{"compound": "LaMn2Rh3", "space_group": "P6/mmm, No. 191", "system": "neutral lanthanum on the manganese site, cell size N_atoms = 36", "method": "r2SCAN", "density of states within about 0.4 eV of the Fermi level [states/eV per atom]": 0.626, "spin polarisation near the Fermi level [%]": 12.52, "net spin moment of the cell [μB]": 42.34, "largest spin moment on one atom [μB]": 3.764}
{"compound": "B6Sc2Ti", "space_group": "P6/mmm, No. 191", "method": "r2SCAN+D3(BJ)-ATM", "energy of formation [eV/atom]": -0.99}
{"compound": "CaGaRh2Si", "space_group": "P4/nmm, No. 129", "system": "thallium at the gallium position, 1/6 substitution", "method": "MACE-MPA-0 (machine-learned potential)", "substitution energy [eV]": 1.54}
{"compound": "Sn2NiF6", "space_group": "P-3", "system": "(10-10) surface, 5.1 Å film", "method": "PBEsol", "ionization energy [eV]": 5.59}
{"compound": "HgSeTeZn", "space_group": "P3m1, No. 156", "system": "(11-20) facet, 4.3 Å thick film", "method": "HSE06", "calculated band gap [eV]": 2.69}
{"compound": "Al4Pd3Pt9", "space_group": "Amm2, No. 38", "method": "r2SCAN", "density of states within about 0.4 eV of the Fermi level [states/eV per atom]": 0.540}
{"compound": "AgHg2InTe4", "space_group": "I-42m, No. 121", "system": "bismuth at the tellurium position, 1/16 substitution", "method": "CAM-B3LYP", "remark": "doubtful", "calculated widest gap near the Fermi level [eV]": 2.236, "calculated gap between filled and empty levels [eV]": 2.236, "net spin moment of the cell [μB]": 1, "largest spin moment on one atom [μB]": 0.304}
{"compound": "Pb2SeSn2Te3", "space_group": "R-3m, No. 166", "system": "neutral hydrogen interstitial defect, 32-atom cell, chemical potentials of the pure elements", "method": "HSE06", "remark": "doubtful: it includes the strain energy of another functional's geometry", "defect formation energy [eV]": 1.48}